Simulation summary

## ordered Hf₀.₂₅Zr₀.₇₅O₂ in P4̄m2, #115
r2SCAN+D3(BJ) results
mean electron mass: 0.90 electron masses

## PbSnTl₂I₆ in P4/mmm, #123
DFT (LDA) results
mean electron mass: 0.09 electron masses

## ordered AlSe₀.₇₅S₀.₂₅ in P3m1, #156
DFT-PBE results
mean electron mass: 0.48 electron masses

## ordered Na₀.₅Li₀.₅S in P6₃/mmc, #194
PBEsol+D3(BJ) results
mean electron mass: 0.85 electron masses